Calculated properties

As replacing O in monoclinic ZrO2 in P2_1/c, monoclinic (O site type: 3 × Zr at mean 2.09 Å, spin polarization 0 μB at q = +5 and 1 μB at q = +4, metastable minimum used for q = +4) was studied in HISS (remark: it has rearranged away from the named sites; one charge is never the lowest (negative U); the host also self-traps holes; such barriers missed their lab check, and real ones can be far lower), where its classical thermal barrier for hole capture from the 1D configuration-coordinate model, starting charge state +4 equals 1.26 eV and its non-radiative hole-capture barrier by Marcus theory, starting from charge state +4 equals 1.47 eV.

Within DD-PBE0 on HSE06 geometries, In on Si's site next to interstitial Ni in diamond cubic Si in Fd-3m (charge 0, spin 1/2, about Cs symmetry, nucleus: Si with 4 Si at 2.33 to 2.36 Å, 4.47 Å from the atom with the most spin, mean of 2 alike) (remark: the isotropic part lacks core polarization) is found to have a ²⁹Si Fermi contact term of -15.5 MHz and an axial spin-dipolar term b of the ²⁹Si A-tensor (A∥ = a_iso + 2b) of -3.40 MHz.

Interstitial Ni in 4H-SiC in P63mc (4H polytype, charge +1, 1 unpaired electron, no free-carrier scattering, 1e20 defects/cm³, averaged over directions) was studied in HSE06 (partly with r2SCAN force constants) + T-matrix and Boltzmann transport (remark: the same calculation in r2SCAN missed its lab check on dopants that give free carriers; the defect's scattering is probably a little low; leaves out scattering by the defect's spin or reorientation; rough, as its electronic state depends on the k-points), where its κL (300 K, boundary MFP 20 nm) equals 24.7 W/m-K, its κL (300 K, boundary MFP 100 nm) equals 50.2 W/m-K and its κL (300 K, boundary MFP 1000 nm) equals 81.6 W/m-K.

Within ωB97M-V/SMD//B3LYP-D4, Si–O bond cleavage in SiF3-OSi(OH)3 (a cluster model of SiO2) by OH⁻ in aqueous solution (extra explicit waters: 6, etchant: 1 M, mechanism: associative) (remark: this method missed its lab check) is found to have a ΔG of the reactant complex vs. separated reactants (25 °C) of -29.1 kJ mol⁻¹, a relative Gibbs energy of TS1 (Si-O formation, 25 °C, separated reactants taken as zero) of -28.1 kJ mol⁻¹, a ΔG of the first intermediate (adduct) vs. separated reactants at 25 °C of -39.6 kJ mol⁻¹, a G_rel of the 2nd TS (2 H transfers, T = 25 °C, zero at isolated reactants) of -35.0 kJ mol⁻¹, a ΔG(separated reactants → adduct Int2) at 25 °C of -91.9 kJ mol⁻¹ and a G(TS3, Si-O forming) − G(separated reactants) at 25 °C of -62.0 kJ mol⁻¹.

Within PBEsol + defect scattering theory, the O-vacancy pair (O_i–Vac_Si) in orthorhombic YSi in Cmcm, orthorhombic (remark: not checked against measurements) is found to have an average residual resistivity per at.% over crystal directions, dilute limit of 77.7 μΩ cm per at.%.

Within r2SCAN+rVV10, a single antimony adatom at a close-packed step of Nb(110) (remark: this method missed its lab check on barriers; the program warned about an electronic state; the slab's magnetism may be an artefact) is found to have an upper-terrace diffusion barrier (hopping) of 0.335 eV, an energy barrier for an adatom at the upper step edge to hop down to the lower terrace of 1.087 eV, an additional step-edge barrier for hopping down, taken as descent saddle energy minus terrace saddle energy of 0.777 eV, a descent saddle-point energy for the exchange mechanism, relative to the upper-edge adsorption site of 0.568 eV and a ΔEES for the exchange mechanism, ETS(descent) − ETS(terrace) of 0.258 eV.

Within rev-vdW-DF2, CH2CHCH on δ-Ni2Si(100) in the b < a < c setting, Ni-terminated, precovered with SiCl (8.6 nm⁻²) (surface cell area 1.05 nm²) (remark: this method missed its lab check on clean surfaces; the surface itself rearranges; the layer rearranges into a higher form than its reference, and a lower one may exist; the layer has a lower arrangement that the search missed) is found to have an E_form using CH4 gas and H2 gas as references of 6.13 eV and a ΔE_ads relative to the clean surface (positive = weaker adsorption) of 3.28 eV.

Within RPBE on rescaled r2SCAN geometries, the O–O interstitial–interstitial complex in cubic Al in Fm-3m, cubic (108-site cell, pair separation 3.35 Å, no common host neighbours, 4 Al neighbours per O) (remark: not checked against measurements; may not be converged with the k-mesh) is found to have a binding energy Eb (positive values indicate an attractive interaction) of 0.035 eV.

Within HSE06 at r2SCAN's lattice, the Ga-N pair (Ga_Hf–N_O) in ordered Hf0.5Zr0.5O2 in Pc, monoclinic (polar orthorhombic phase, Hf and Zr in alternate (001) planes, charge +1, at a 3-fold site of O, C1 symmetry, local vibrational mode: the only one, mainly a stretch of O-N) (remark: its lab check passed, but had no case like this) is found to have a ν_harm of 1074 cm⁻¹.

the gas-phase dissociative ionization e⁻ + Hf(NMe2)3(O2CH) → Hf(NMe2)3 + O2CH⁺ (rearranged) + 2 e⁻ was studied in B2GP-PLYP-D3(BJ)//ωB97X-D3(BJ) (remark: not checked against measurements), where its thermochemical threshold at 0 K equals 13.51 eV.

An O atom (bonded to 1 Ga and 2 Zn; 1.81 Å from the defect) at interstitial H (charge +1; as a hydroxyl; nearest metals Zn at 2.4 Å, Ga at 2.5 Å, In at 2.7 Å, Zn at 2.8 Å and Zn at 2.9 Å) in amorphous 1:2:1 indium-gallium-zinc oxide was studied in LAK on r2SCAN geometries (remark: such values missed their lab check; a learned potential made the glass; the sign means little, as η is near 1), where its nuclear quadrupole coupling constant C_Q of ¹⁷O equals 2.77 MHz.

Within ωB97X-D3(BJ), gaseous ZrCl3(hfac) (name: trichloro(hexafluoroacetylacetonato)zirconium) is found to have an energy of zero-point vibrations of 1.955 eV.

Within LAK on r2SCAN geometries, an O atom (neighbours Ga at 1.85 Å (which has 4 O), In at 2.10 Å (6 O), In at 2.18 Å (3 O); 3.72 Å from the defect) at an O vacancy holding one H (charge 0; as H on metal; the missing O was bonded to 1 In, 1 Ga and 1 Zn; nearest metals In at 2.1 Å, Zn at 2.1 Å, Ga at 3.0 Å, Ga at 3.5 Å and Zn at 3.7 Å) in amorphous InGaZnO4 of low density (4.75 g/cm³) (remark: a learned potential made the glass; this form is never the stable one in HSE06) is found to have an integrated s spin density within the atom's PAW sphere of 0.008 electrons and a p component of the local spin magnetization in the PAW sphere of 0.057 electrons.

Within PBEsol ΔSCF on r2SCAN+rVV10 geometries, a C atom (bonded to 3 H and C; 3.2 Å above the adsorbate-free surface's top heavy atom; one of 5 alike) of intact adsorbed W(NtBu)2(NMe2)2 on bare C54-TiSi2(001) (coverage 0.64 per nm²) (remark: not checked against measurements; the thin slab distorts; the surface is metastable, as it has a lower form; partly dissociated, with a bond stretched by over 18%; a bond of the surface opens) is found to have a core-level C 1s binding-energy shift (relative to C bonded to 3 H and C in gaseous W(NtBu)2(NMe2)2, after adding the adsorbate-free surface's work function) of -1.59 eV.

the ligand redistribution TaHBr4(g) + BH3(g) → TaH2Br3(g) + BH2Br(g) was studied in collision-limit rate theory on ωB97M-V//ωB97X-D3(BJ) (remark: not checked against measurements; no saddle was found, and the real rate may be far lower), where its log10 P_rxn per collision (upper limit, 100 °C, high-P limit) equals -6.2, its log10 P_rxn per collision (upper limit, 200 °C, high-P limit) equals -4.7, its log10 P_rxn per collision (upper limit, 300 °C, high-P limit) equals -3.7 and its log10 P_rxn per collision (upper limit, 400 °C, high-P limit) equals -3.0.

A surface O atom (bonded to H and Si, and to In of the adsorbate; donating an H bond to O; 0.3 Å below the adsorbate-free surface's top heavy atom) beside intact adsorbed InMe2Cl on α-cristobalite SiO2(101) surface with 4.9 single silanol groups per nm² (at a coverage of 0.61/nm²) was studied in PBEsol ΔSCF on r2SCAN+rVV10 geometries (remark: its lab check passed, but had no case like this), where its binding energy Eb of the oxygen 1s level with respect to the vacuum level of the surface without adsorbates (calibrated to one measured line) equals 538.89 eV and its ΔBE(O 1s) vs. the substrate peak equals 0.95 eV.